Calculated properties

1. CaTiNbIr₂ [I4̄m2], neutral missing Ca atom, 25-site supercell: HSE electronic DOS in a window of about ±0.4 eV centered on the Fermi energy 0.546 states/eV per atom
2. Nb₆CrGa₂ [P31m], substitutional Cd impurity at the Ga site, site fraction 1/6: HISS electronic DOS in a window of about ±0.4 eV centered on the Fermi energy 0.679 states/eV per atom
3. Ca₂Cu₃Ge [P6₃/mmc]: GGA-PBEsol electronic DOS in a window of about ±0.4 eV centered on the Fermi energy 0.404 states/eV per atom
4. HfRuPtSi₂ [I4̄m2], neutral Ru antisite on the Pt site, 45-site supercell: TASK electronic DOS in a window of about ±0.4 eV centered on the Fermi energy 0.330 states/eV per atom
5. RuRhZnSn [F-43m]: optB86b-vdW electronic DOS in a window of about ±0.4 eV centered on the Fermi energy 0.364 states/eV per atom
6. PtNb2S6, neutral Nb vacancy in a sheet, 27-atom cell: MS-B86bl (remark: doubtful: the average over energy may be far from the value at the Fermi level itself, and can even change the other way) electronic DOS in a window of about ±0.4 eV centered on the Fermi energy 0.170 states/eV per atom
7. LaAg₃Zn₂ [P6/mmm], neutral missing Ag atom, 36-site supercell: DFT-LDA electronic DOS in a window of about ±0.4 eV centered on the Fermi energy 0.556 states/eV per atom
8. MoPt₁₂In₃ [P4/mmm]: r²SCAN electronic DOS in a window of about ±0.4 eV centered on the Fermi energy 0.586 states/eV per atom
9. Zr₄Sn [Imma]: HSE electronic DOS in a window of about ±0.4 eV centered on the Fermi energy 0.829 states/eV per atom, modulus of rigidity (Hill average) 45.11 GPa, polycrystalline Young's modulus (Hill) 118.3 GPa, VRH Poisson's ratio 0.311
10. L10 NiFe [P4/mmm]: DFT-LDA electronic DOS in a window of about ±0.4 eV centered on the Fermi energy 1.049 states/eV per atom, spin polarisation of the electronic states near the Fermi level -0.73 %, highest spin moment of any atom 2.300 μ_B [expt.: Fe0.5Ni0.5 (alloy, Fm-3m): ordered moment 2.54 μB (single crystal, for Fe, 300 K, disordered, neutron scattering)]
11. La₂Pd₄ZnAl₃ [C222]: r²SCAN+SOC electronic DOS in a window of about ±0.4 eV centered on the Fermi energy 0.636 states/eV per atom
12. Mg₂AgAuO₄ [Cmmm]: revTPSS electronic DOS in a window of about ±0.4 eV centered on the Fermi energy 0.292 states/eV per atom
13. TiMnCo₄ [F4̄3m], neutral Ti antisite on the Mn site, 24-site supercell: r²SCAN (remark: doubtful) electronic DOS in a window of about ±0.4 eV centered on the Fermi energy 0.901 states/eV per atom, spin polarisation of the electronic states near the Fermi level -48.93 %, net spin magnetisation per cell 30.7 μ_B, highest spin moment of any atom 3.738 μ_B
14. VAgAl₂ [P4/mmm]: GGA-PBEsol electronic DOS in a window of about ±0.4 eV centered on the Fermi energy 0.503 states/eV per atom
15. WCo₈ [I4/mmm]: r²SCAN electronic DOS in a window of about ±0.4 eV centered on the Fermi energy 1.012 states/eV per atom, spin polarisation of the electronic states near the Fermi level -38.57 %, highest spin moment of any atom 1.762 μ_B
16. Mg₄PtSn [R3̄m]: rev-vdW-DF2 electronic DOS in a window of about ±0.4 eV centered on the Fermi energy 0.387 states/eV per atom
17. scandium monotelluride [P4/nmm], neutral Te antisite on the Sc site, 32-site supercell: r²SCAN electronic DOS in a window of about ±0.4 eV centered on the Fermi energy 0.629 states/eV per atom
18. LaIrAl2 [R3m]: WC electronic DOS in a window of about ±0.4 eV centered on the Fermi energy 0.704 states/eV per atom
19. Pd₃In₇ [Im3̄m]: GGA-PBEsol electronic DOS in a window of about ±0.4 eV centered on the Fermi energy 0.253 states/eV per atom
20. CoSn2 [I4/mcm], Ir substituting for Co, 1 in 8: GGA-PBEsol electronic DOS in a window of about ±0.4 eV centered on the Fermi energy 0.520 states/eV per atom
21. Sc7Cl12 [R-3], Zr substituting for Sc (6-fold site), 1 in 14: vdW-DF-cx electronic DOS in a window of about ±0.4 eV centered on the Fermi energy 0.672 states/eV per atom
22. Fe₃Co₃Ni₂ [R3̄m]: r²SCAN electronic DOS in a window of about ±0.4 eV centered on the Fermi energy 0.885 states/eV per atom, spin polarisation of the electronic states near the Fermi level -70.13 %, highest spin moment of any atom 2.909 μ_B
23. CaNi2 [P63/mmc]: GGA-PBEsol (remark: doubtful: the average over energy may be far from the value at the Fermi level itself, and can even change the other way) electronic DOS in a window of about ±0.4 eV centered on the Fermi energy 0.922 states/eV per atom
24. MnAl₁₀Au₂ [C2/m], well-separated dopants: TM electronic DOS in a window of about ±0.4 eV centered on the Fermi energy 0.441 states/eV per atom, spin polarisation of the electronic states near the Fermi level -22.52 %, net spin magnetisation per cell 1.726 μ_B, highest spin moment of any atom 1.807 μ_B